Calculated properties

GGA-PBEsol run on cubic PtFeNi6 [No. 225] finished: formation energy from the elements = -0.06 eV/atom
GGA-PBE run on CoNiGeSi [P21/m] (remark: doubtful: it includes the strain energy of another functional's geometry) finished: formation energy from the elements = -0.31 eV/atom
r2SCAN+D3(BJ)-ATM+SOC run on monoclinic ordered Na0.5Li0.5NbBr6 [No. 7], 2D form, 1-layer (remark: doubtful: it includes the strain energy of another functional's geometry) finished: formation energy from the elements = -1.36 eV/atom
GGA-PBE run on tetragonal ordered HfGe0.5Si0.5O4 [No. 82] finished: formation energy from the elements = -2.79 eV/atom
GGA-PBEsol run on Ga2NAs [P3m1] finished: formation energy from the elements = -0.11 eV/atom
GGA-PBEsol run on monoclinic YScTa2O8 [No. 3] finished: formation energy from the elements = -3.30 eV/atom
LDA run on rhombohedral ordered GaAl0.75In0.25O3 [No. 146] (remark: doubtful: it includes the strain energy of another functional's geometry) finished: formation energy from the elements = -2.62 eV/atom
GGA-PBE run on rutile hafnia finished: formation energy from the elements = -3.52 eV/atom [experiment: HfO2 (monoclinic, P21/c): formation enthalpy -1144.7 kJ/mol, or -3.9547 eV/atom (298 K)]
PET-OMAD-S (machine-learned potential) run on orthorhombic ordered GaP0.25Sb0.75 [No. 38] finished: formation energy from the elements = -0.15 eV/atom
MACE-MPA-0 (machine-learned potential) run on monoclinic Ga3AlIn2Sb6 [No. 8] finished: formation energy from the elements = 0.02 eV/atom
MACE-MPA-0 (machine-learned potential) run on monoclinic ordered SnS0.75Se0.75Te0.5 [No. 6] (remark: doubtful: it relaxed to a cell whose proportions differ from the given one's by over 8%) finished: formation energy from the elements = -0.30 eV/atom
WC run on zincblende indium phosphide [No. 216] (remark: doubtful: it includes the strain energy of another functional's geometry) finished: formation energy from the elements = -0.22 eV/atom [experiment: formation enthalpy -88.7 kJ/mol, or -0.46 eV/atom (298 K)]